Calculated properties

Formula, Symmetry, Functional, Result
Cs₃KCa₂F₉, P-3m1, r²SCAN, field gradient Vzz (K) -0.51 ×10²¹ V/m²; field gradient's asymmetry (K) 0.00; quadrupole coupling size (K) 0.741 MHz; highest NQR line (K) 0.370 MHz; field gradient Vzz (Ca) -0.09 ×10²¹ V/m²; field gradient's asymmetry (Ca) 0.00
Ti₂NiC, Cmcm, r²SCAN, field gradient Vzz (Ni) -8.73 ×10²¹ V/m²; field gradient's asymmetry (Ni) 0.80; quadrupole coupling size (Ni) 34.2 MHz; highest NQR line (Ni) 18.8 MHz; field gradient Vzz (C) -1.03 ×10²¹ V/m²; field gradient's asymmetry (C) 0.04
SrMg30ZnO32, P4/mmm, r²SCAN, field gradient Vzz (Sr) 1.79 ×10²¹ V/m²; field gradient's asymmetry (Sr) 0.00; quadrupole coupling size (Sr) 13.2 MHz; highest NQR line (Sr) 2.20 MHz; field gradient Vzz (Zn) -9.68 ×10²¹ V/m²; field gradient's asymmetry (Zn) 0.00
Pd₅ZnAl₄, P4/mmm, r²SCAN, field gradient Vzz (Zn) -0.50 ×10²¹ V/m²; field gradient's asymmetry (Zn) 0.00; quadrupole coupling size (Zn) 1.48 MHz; highest NQR line (Zn) 0.443 MHz
ZrMnFeP₂, I-4m2, r²SCAN, field gradient Vzz (Zr) -6.06 ×10²¹ V/m²; field gradient's asymmetry (Zr) 0.00; quadrupole coupling size (Zr) 25.8 MHz; highest NQR line (Zr) 7.74 MHz; field gradient Vzz (Mn) 1.61 ×10²¹ V/m²; field gradient's asymmetry (Mn) 0.00
Fr₂MnV₂O₆Br₂, Cmm2, r2SCAN+U, field gradient Vzz (Fr) 9.15 ×10²¹ V/m²; field gradient's asymmetry (Fr) 0.11; field gradient Vzz (Mn) -8.31 ×10²¹ V/m²; field gradient's asymmetry (Mn) 0.34; quadrupole coupling size (Mn) 66.3 MHz; highest NQR line (Mn) 19.5 MHz
BiNiPuO6, P-31c, r2SCAN+U, field gradient Vzz (Bi) -6.94 ×10²¹ V/m²; field gradient's asymmetry (Bi) 0.00; quadrupole coupling size (Bi) 70.8 MHz; highest NQR line (Bi) 11.8 MHz; field gradient Vzz (Ni) -1.05 ×10²¹ V/m²; field gradient's asymmetry (Ni) 0.00
Ni₄In, I4/m, r²SCAN, field gradient Vzz (Ni) 0.68 ×10²¹ V/m²; field gradient's asymmetry (Ni) 0.60; quadrupole coupling size (Ni) 2.65 MHz; highest NQR line (Ni) 1.40 MHz; field gradient Vzz (In) 0.74 ×10²¹ V/m²; field gradient's asymmetry (In) 0.00
C₁₁H₁₁IN₄O, P-1, r2SCAN+rVV10, field gradient Vzz (O) -14.6 ×10²¹ V/m²; field gradient's asymmetry (O) 0.27; quadrupole coupling size (O) 9.04 MHz; highest NQR line (O) 2.67 MHz; field gradient Vzz (I) -4.12 ×10²¹ V/m²; field gradient's asymmetry (I) 0.24
La₂Pd₄AgGe₃, P-4m2, r²SCAN, field gradient Vzz (La) -3.54 ×10²¹ V/m²; field gradient's asymmetry (La) 0.42; quadrupole coupling size (La) 17.6 MHz; highest NQR line (La) 3.71 MHz; field gradient Vzz (Ag) 7.43 ×10²¹ V/m²; field gradient's asymmetry (Ag) 0.00
C₁₃H₁₅F₃N₂OS, P2₁, r2SCAN+rVV10, field gradient Vzz (O) 14.5 ×10²¹ V/m²; field gradient's asymmetry (O) 0.41; quadrupole coupling size (O) 8.97 MHz; highest NQR line (O) 2.61 MHz; field gradient Vzz (S) -21.2 ×10²¹ V/m²; field gradient's asymmetry (S) 0.55
elpasolite Rb2KGaF6, Fm-3m, r²SCAN, field gradient Vzz (Rb) 0.00 ×10²¹ V/m²; field gradient Vzz (K) 0.00 ×10²¹ V/m²; field gradient Vzz (Ga) 0.00 ×10²¹ V/m²; field gradient Vzz (F) 7.43 ×10²¹ V/m²; field gradient's asymmetry (F) 0.00
Rb₆CuSi₂O₈, P-1, r2SCAN+U, field gradient Vzz (Cu) -3.43 ×10²¹ V/m²; field gradient's asymmetry (Cu) 0.66; quadrupole coupling size (Cu) 18.2 MHz; highest NQR line (Cu) 9.77 MHz; field gradient Vzz (Si) 2.71 ×10²¹ V/m²; field gradient's asymmetry (Si) 0.36
Ta₂FePtSn₂, I-42d, r²SCAN, field gradient Vzz (Sn) -4.86 ×10²¹ V/m²; field gradient's asymmetry (Sn) 0.93
C₁₃H₁₄MnNO₃, C2, r2SCAN+rVV10, field gradient Vzz (N) -9.01 ×10²¹ V/m²; field gradient's asymmetry (N) 0.08; quadrupole coupling size (N) 4.45 MHz; highest NQR line (N) 3.43 MHz; field gradient Vzz (Mn) 6.55 ×10²¹ V/m²; field gradient's asymmetry (Mn) 0.25
SrPd4Pt2, I4/mmm, r²SCAN, field gradient Vzz (Sr) 1.52 ×10²¹ V/m²; field gradient's asymmetry (Sr) 0.00; quadrupole coupling size (Sr) 11.2 MHz; highest NQR line (Sr) 1.87 MHz; field gradient Vzz (Pd) 4.16 ×10²¹ V/m²; field gradient's asymmetry (Pd) 0.98